First-principles data

## P21/m HfTe3(001) on Pm-3m BaZrO3(100)
r2SCAN+rVV10 results
remark: this method failed a lab check: work of separation
work of separation: 0.45 J/m²

## Tc (0001) [P63/mmc]/Si2N2O (110) [Cmc21] interface
r2SCAN+rVV10 with HSE06 band edges results
remark: this method failed a lab check: a barrier's change between two metals on one substrate
electron barrier: 3.70 eV
hole barrier: 2.95 eV

## Bi (0001)/BAs (110) interface
r2SCAN+rVV10 with HSE06 band edges results
electron barrier: 1.29 eV

## P63/mmc C(0001) on Pm-3m TiRu(111)
r2SCAN+rVV10 results
work of separation: 1.39 J/m²
shortest distance across: 2.25 Å
contact potential: 0.21 eV